Simulation summary

1. Sc2TiN3 in Immm, no. 71: r²SCAN+rVV10 average volume per atom 10.6 Å3/atom
2. ordered Na1.5Li0.5SrO2 in Cm, no. 8, -2% (100) biaxial strain: DFT (PBEsol) average volume per atom 14.1 Å3/atom
3. BaPt2Cu2 in I4/mmm, no. 139: r²SCAN+SOC average volume per atom 19.8 Å3/atom
4. Y2CuZnP2O2 in P-4m2, no. 115: r²SCAN+rVV10 calculated bandgap energy 0.00 eV
5. B4P3N in Imm2, no. 44, +3% (010) biaxial strain: r²SCAN+rVV10 lowest zone-centre optic mode frequency (negative when imaginary) 99.74 cm^-1
6. HfTiRu2 in Fm-3m, +1.2% biaxial strain in the (001) plane: DFT (PBEsol) (remark: without LO-TO splitting) top zone-centre optical mode 238 cm^-1
7. ordered CaPd2Si0.5Ge0.5Sb in Amm2, no. 38: r2SCAN meta-GGA formation energy per atom -0.76 eV/atom
8. VCrSe2 in P-4m2, no. 115: DFT-LDA (remark: doubtful: it includes the strain energy of another functional's geometry) formation energy per atom -0.46 eV/atom